DFT results

4H-SiC (space group P63mc, #186), Si_C–Mg_Si complex, 4H polytype, charge +3, Cs symmetry, local vibrational mode: the 4th highest of 4, mostly of atoms other than the defect's Si, in a phonon gap | r²SCAN | mode kinetic energy fraction on the defect Si: 0.03